Within r2SCAN on r2SCAN+rVV10 geometries, a C atom (in C11H10Co2O5; bonded to O and Co; one of 3 alike) of the adsorbed product of the step CCTBA → CO* + C11H10Co2O5* (CCTBA dissociates at its Co-C bond) on bare Ir(111) (coverage 0.98 per nm²) (remark: the product may have lower forms) is found to have a Bader charge on C in the ground state of 1.03 e and a highest minus lowest initial-state C 1s core-level shift (CLS) among like atoms of 0.24 eV.